DFT (PBEsol) predicts that TaMnC₂ (Amm2, No. 38) (in the unit cell of MnVC₂) has a DOS near EF (about ±0.2 eV) of 0.560 states/eV per atom, an average electron speed at the Fermi level of 3.545 10⁵ m/s, a spin polarisation near the Fermi level of -13.05 % and a highest spin magnetic moment among all atomic sites of 0.406 μB.
rSCAN predicts that Te (Pm-3m) (+2% biaxial strain in the (001) plane, other dimensions held) has a DOS near EF (about ±0.2 eV) of 0.570 states/eV per atom, an average electron speed at the Fermi level of 15.38 10⁵ m/s and an average of the two in-plane principal stresses (tension taken as positive) of 2.299 GPa.
r2SCAN+rVV10 gives Ru₂AlKO₆ (Imm2, No. 44) (under biaxial strain of +0.5% in the (001) plane) (remark: doubtful: the average over energy may be far from the value at the Fermi level itself, and can even change the other way) a DOS near EF (about ±0.2 eV) of 0.590 states/eV per atom.
DFT (PBEsol) gives ZnMnTe₂ (P3̄m1, No. 164) a DOS near EF (about ±0.2 eV) of 0.579 states/eV per atom, an average electron speed at the Fermi level of 4.215 10⁵ m/s, a spin polarisation near the Fermi level of 0.76 % and a highest spin magnetic moment among all atomic sites of 3.841 μB.
DFT (LDA) predicts that a freestanding sheet of SbVSe₄ (ΔL/L0 = +1.6% along the in-plane direction orthogonal to a shortest lattice vector, other dimensions clamped) has a DOS near EF (about ±0.2 eV) of 0.481 states/eV per atom, a highest spin magnetic moment among all atomic sites of 0.000 μB, a strain energy Es of 2.492 meV per atom and a uniaxial stress (tension positive) of 1.125 N/m.
DFT (PBEsol) gives Al₅CuNiPt₂ (P3m1, No. 156) (-0.75% [0001] uniaxial strain) a DOS near EF (about ±0.2 eV) of 0.511 states/eV per atom and an applied uniaxial stress (σ > 0 for tension) of -0.269 GPa.
AM05 gives Sn₂Fe₃Mn₃ (P6̄m2, No. 187) (under biaxial strain of -3% in the (0001) plane) a DOS near EF (about ±0.2 eV) of 0.968 states/eV per atom, a spin polarisation near the Fermi level of 15.27 % and a highest spin magnetic moment among all atomic sites of 2.012 μB.
revPBE gives Pt₂NiRu (P4/mmm, No. 123) a DOS near EF (about ±0.2 eV) of 1.519 states/eV per atom and an average electron speed at the Fermi level of 2.999 10⁵ m/s.
DFT (PBE) predicts that IrGa₂ (P4/mmm, No. 123) (in the unit cell of Ga₂Cu) has a DOS near EF (about ±0.2 eV) of 0.471 states/eV per atom and an average electron speed at the Fermi level of 6.757 10⁵ m/s.
DFT (PBEsol) gives Pt₂Fe₃ (I4/mmm, No. 139) a DOS near EF (about ±0.2 eV) of 0.931 states/eV per atom, a spin polarisation near the Fermi level of -8.86 % and a highest spin magnetic moment among all atomic sites of 2.689 μB.
DFT (PBEsol) gives D022 Ga₃Ta (P = 6 GPa) a DOS near EF (about ±0.2 eV) of 0.182 states/eV per atom.
DFT (PBE) predicts that Ta₃Si₅ (Pmmm, No. 47) has a DOS near EF (about ±0.2 eV) of 0.379 states/eV per atom.